Computed values

GGA-PBEsol run on HfNb2CN2 [P-3m1, trigonal] finished: lattice parameter along the a axis = 3.146 Å, lattice constant c = 7.686 Å, D_calc = 10.19 g/cm3, nearest-neighbor distance averaged over all atoms = 2.200 Å, shortest interatomic distance d_min = 2.188 Å
PBE+D3 run on Ge5SiP6 [Cm] (remark: doubtful: the gap is so narrow that the bands may be inverted) finished: electron band mass = 0.28 mₑ